Calculated properties

## RuCaSrH6 (#216)
DFT-PBEsol results
polycrystalline shear modulus in the Voigt-Reuss-Hill approximation: 36.51 GPa
Hill-averaged Young's modulus: 89.99 GPa
maximum phonon frequency at Γ (simulation cell): 1796 cm⁻¹
ΔH_mix relative to Sr2RuH6 (Fm-3m) and Ca2RuH6 (Fm-3m): 10.94 meV atom⁻¹
ν_H: 0.232
polycrystalline P-wave velocity: 5.146 km/s

## NaK3Cl4 (#65)
optB88-vdW results
polycrystalline shear modulus in the Voigt-Reuss-Hill approximation: 12.22 GPa
Hill-averaged Young's modulus: 31.20 GPa
ν_H: 0.277
polycrystalline P-wave velocity: 4.388 km/s
v_t (polycrystal): 2.438 km/s

## LaMgZn2Al2 (P-3m1)
MACE-MPA-0 (machine-learned potential) results
polycrystalline shear modulus in the Voigt-Reuss-Hill approximation: 38.22 GPa
Hill-averaged Young's modulus: 95.82 GPa
elastic constant C11: 125.9 GPa
elastic constant C12: 34.34 GPa
elastic constant C13: 38.47 GPa
elastic constant C33: 109.4 GPa

## V4C (#141)
PET-OMAD-S (machine-learned potential) results
polycrystalline shear modulus in the Voigt-Reuss-Hill approximation: 93.55 GPa
Hill-averaged Young's modulus: 247.1 GPa
elastic constant C11: 405.4 GPa
elastic constant C12: 163.7 GPa
elastic constant C13: 134.3 GPa
elastic constant C33: 396.2 GPa

## Sc2Sr3O5Se (#123)
N12 results
polycrystalline shear modulus in the Voigt-Reuss-Hill approximation: 23.63 GPa
Hill-averaged Young's modulus: 65.46 GPa
elastic constant C11: 178.6 GPa
elastic constant C12: 101.3 GPa
elastic constant C13: 48.39 GPa

## TiCa6O8 (#225)
PET-OMat-S (machine-learned potential) results
polycrystalline shear modulus in the Voigt-Reuss-Hill approximation: 66.42 GPa
Hill-averaged Young's modulus: 164.3 GPa
elastic constant C11: 193.3 GPa
elastic constant C12: 59.47 GPa
elastic constant C44: 66.10 GPa
ν_H: 0.237

## RhRu2LuB2 (#65)
PET-OMat-S (machine-learned potential) results
polycrystalline shear modulus in the Voigt-Reuss-Hill approximation: 107.5 GPa
Hill-averaged Young's modulus: 276.7 GPa
ν_H: 0.287
polycrystalline P-wave velocity: 5.809 km/s
v_t (polycrystal): 3.174 km/s
Debye temperature (elastic): 448.0 K

## Ga2Al4P3Sb3 (P3m1)
DFT-PBEsol results
polycrystalline shear modulus in the Voigt-Reuss-Hill approximation: 32.82 GPa
Hill-averaged Young's modulus: 83.98 GPa
elastic constant C11: 107.3 GPa
elastic constant C12: 43.08 GPa
elastic constant C13: 32.78 GPa
elastic constant C33: 140.8 GPa

## CdZnRuTi3 (#139)
MACE-MPA-0 (machine-learned potential) results
polycrystalline shear modulus in the Voigt-Reuss-Hill approximation: 35.89 GPa
Hill-averaged Young's modulus: 98.02 GPa
maximum phonon frequency at Γ (simulation cell): 230.3 cm⁻¹
ΔH_mix relative to Ti3RuZn2 (P4/mmm) and Ti3RuCd2 (P4/mmm): 44.12 meV atom⁻¹
ν_H: 0.365
polycrystalline P-wave velocity: 4.862 km/s

## In4HgAs4S (#160)
SevenNet-0+D3(BJ) (machine-learned potential) results
polycrystalline shear modulus in the Voigt-Reuss-Hill approximation: 16.63 GPa
Hill-averaged Young's modulus: 44.98 GPa
elastic constant C11: 75.97 GPa
elastic constant C12: 39.89 GPa
elastic constant C13: 37.19 GPa
elastic constant C33: 75.56 GPa

## AgCuBa2 (#160)
PET-OMat-S (machine-learned potential) results
polycrystalline shear modulus in the Voigt-Reuss-Hill approximation: 6.75 GPa
Hill-averaged Young's modulus: 16.50 GPa
elastic constant C11: 38.86 GPa
elastic constant C12: 15.33 GPa
elastic constant C13: 2.04 GPa
elastic constant C33: 6.89 GPa

## Pb2Pt (#225)
PET-MAD-S 1.6 (machine-learned potential) results
polycrystalline shear modulus in the Voigt-Reuss-Hill approximation: 23.73 GPa
Hill-averaged Young's modulus: 63.97 GPa
elastic constant C11: 112.4 GPa
elastic constant C12: 48.93 GPa
elastic constant C44: 19.51 GPa
ν_H: 0.348

## LiRbGeF6 (#149)
DFT-PBEsol results
polycrystalline shear modulus in the Voigt-Reuss-Hill approximation: 13.43 GPa
Hill-averaged Young's modulus: 34.73 GPa
elastic constant C11: 49.13 GPa
elastic constant C12: 20.05 GPa
elastic constant C13: 17.17 GPa

## GaHg2CuSe4 (#121)
PET-OMAD-S (machine-learned potential) results
polycrystalline shear modulus in the Voigt-Reuss-Hill approximation: 19.28 GPa
Hill-averaged Young's modulus: 52.03 GPa
elastic constant C11: 70.73 GPa
elastic constant C12: 49.07 GPa
elastic constant C13: 50.62 GPa
elastic constant C33: 75.99 GPa

## PtRbO6Br (#149)
SevenNet-0 (machine-learned potential) results
polycrystalline shear modulus in the Voigt-Reuss-Hill approximation: 21.93 GPa
Hill-averaged Young's modulus: 57.75 GPa
elastic constant C11: 123.1 GPa
elastic constant C12: 63.24 GPa
elastic constant C13: 21.96 GPa
elastic constant C33: 60.74 GPa

## Pt3PdBa4Te4 (#5)
SevenNet-l3i5 (machine-learned potential) results
polycrystalline shear modulus in the Voigt-Reuss-Hill approximation: 20.42 GPa
Hill-averaged Young's modulus: 55.25 GPa
maximum phonon frequency at Γ (simulation cell): 138.6 cm⁻¹
ΔH_mix relative to BaPdTe (I41md) and BaPtTe (I41md): 5.937 meV atom⁻¹
ν_H: 0.352
polycrystalline P-wave velocity: 3.340 km/s

## AlZnBO4 (#82)
DFT-PBEsol results
polycrystalline shear modulus in the Voigt-Reuss-Hill approximation: 65.75 GPa
Hill-averaged Young's modulus: 172.6 GPa
elastic constant C11: 239.0 GPa
elastic constant C12: 111.3 GPa
elastic constant C13: 125.1 GPa

## Ta2TiSi2 (#127)
PET-MAD-S 1.6 (machine-learned potential) results
polycrystalline shear modulus in the Voigt-Reuss-Hill approximation: 127.6 GPa
Hill-averaged Young's modulus: 305.8 GPa
elastic constant C11: 337.9 GPa
elastic constant C12: 82.78 GPa
elastic constant C13: 86.69 GPa
elastic constant C33: 335.1 GPa

## SnPt2Sc (#194)
PET-OMat-S (machine-learned potential) results
polycrystalline shear modulus in the Voigt-Reuss-Hill approximation: 44.74 GPa
Hill-averaged Young's modulus: 121.2 GPa
elastic constant C11: 219.6 GPa
elastic constant C12: 126.4 GPa
elastic constant C13: 91.24 GPa
elastic constant C33: 200.9 GPa

## CdBePo2 (#31)
DFT-PBEsol results
polycrystalline shear modulus in the Voigt-Reuss-Hill approximation: 18.33 GPa
Hill-averaged Young's modulus: 47.93 GPa
ν_H: 0.307
polycrystalline P-wave velocity: 2.987 km/s
v_t (polycrystal): 1.575 km/s

## HgCdMgTe3 (#156)
PET-OMat-S (machine-learned potential) results
polycrystalline shear modulus in the Voigt-Reuss-Hill approximation: 12.71 GPa
Hill-averaged Young's modulus: 33.91 GPa
elastic constant C11: 55.51 GPa
elastic constant C12: 26.16 GPa
elastic constant C13: 21.69 GPa
elastic constant C33: 56.80 GPa

## Ag2Pt5Pd (#71)
EAM (force field) results
polycrystalline shear modulus in the Voigt-Reuss-Hill approximation: 63.59 GPa
Hill-averaged Young's modulus: 175.8 GPa
maximum phonon frequency at Γ (simulation cell): 219.2 cm⁻¹
ΔH_mix relative to Pd3Ag (Cmmm) and Pt3Ag (Cmmm): 19.22 meV atom⁻¹
ν_H: 0.382
polycrystalline P-wave velocity: 4.309 km/s

## Al2IrRu2Ti (#65)
PET-OMAD-S (machine-learned potential) results
polycrystalline shear modulus in the Voigt-Reuss-Hill approximation: 112.7 GPa
Hill-averaged Young's modulus: 287.5 GPa
ν_H: 0.276
polycrystalline P-wave velocity: 5.990 km/s
v_t (polycrystal): 3.333 km/s
Debye temperature (elastic): 463.6 K

## ZnCsSb (#160)
PET-OMat-S (machine-learned potential) results
polycrystalline shear modulus in the Voigt-Reuss-Hill approximation: 7.94 GPa
Hill-averaged Young's modulus: 20.92 GPa
elastic constant C11: 55.20 GPa
elastic constant C12: 11.93 GPa
elastic constant C13: 3.67 GPa
elastic constant C33: 31.54 GPa

## CuPdBa2 (#38)
MACE-MPA-0 (machine-learned potential) results
polycrystalline shear modulus in the Voigt-Reuss-Hill approximation: 12.25 GPa
Hill-averaged Young's modulus: 30.60 GPa
ν_H: 0.249
polycrystalline P-wave velocity: 2.551 km/s
v_t (polycrystal): 1.474 km/s
Debye temperature (elastic): 152.3 K

## SnBaLi2O4 (#121)
SevenNet-l3i5 (machine-learned potential) results
polycrystalline shear modulus in the Voigt-Reuss-Hill approximation: 29.37 GPa
Hill-averaged Young's modulus: 76.86 GPa
elastic constant C11: 123.5 GPa
elastic constant C12: 53.42 GPa
elastic constant C13: 43.90 GPa
elastic constant C33: 85.48 GPa

## Na2K2SeTe (#99)
PET-OMat-S (machine-learned potential) results
polycrystalline shear modulus in the Voigt-Reuss-Hill approximation: 10.32 GPa
Hill-averaged Young's modulus: 25.97 GPa
elastic constant C11: 34.38 GPa
elastic constant C12: 5.17 GPa
elastic constant C13: 13.05 GPa
elastic constant C33: 30.01 GPa

## CoTaSi (#216)
DFT-PBEsol results
polycrystalline shear modulus in the Voigt-Reuss-Hill approximation: 120.5 GPa
Hill-averaged Young's modulus: 305.6 GPa
elastic constant C11: 375.3 GPa
elastic constant C12: 141.4 GPa
elastic constant C44: 123.0 GPa

## In3PAsSb (#156)
DFT-r2SCAN results
polycrystalline shear modulus in the Voigt-Reuss-Hill approximation: 25.98 GPa
Hill-averaged Young's modulus: 67.25 GPa
elastic constant C11: 92.89 GPa
elastic constant C12: 38.75 GPa
elastic constant C13: 30.45 GPa
elastic constant C33: 105.1 GPa

## In5P2As2Sb (#119)
DFT-PBEsol results
polycrystalline shear modulus in the Voigt-Reuss-Hill approximation: 26.32 GPa
Hill-averaged Young's modulus: 68.31 GPa
elastic constant C11: 97.21 GPa
elastic constant C12: 27.64 GPa
elastic constant C13: 44.41 GPa
elastic constant C33: 78.77 GPa

## VHf2C2 (#166)
PET-OMat-S (machine-learned potential) results
polycrystalline shear modulus in the Voigt-Reuss-Hill approximation: 75.33 GPa
Hill-averaged Young's modulus: 198.2 GPa
elastic constant C11: 364.8 GPa
elastic constant C12: 92.65 GPa
elastic constant C13: 82.98 GPa
elastic constant C33: 363.2 GPa

## PtTiSSe3 (#6)
BEEF-vdW results
polycrystalline shear modulus in the Voigt-Reuss-Hill approximation: 13.88 GPa
Hill-averaged Young's modulus: 34.12 GPa
ν_H: 0.229